ZrN (Fm-3m), in uniaxial strain normal to (110), lateral lattice held / DFT (r2SCAN) (remark: not checked against measurements; in r2SCAN an instability sets in before the peak) / σ_ideal (uniaxial strain, first true-stress peak): 48.4 GPa / nominal tensile strain at the stress maximum: 27 % / ideal-strength-to-longitudinal-modulus ratio (σ_ideal/M): 0.106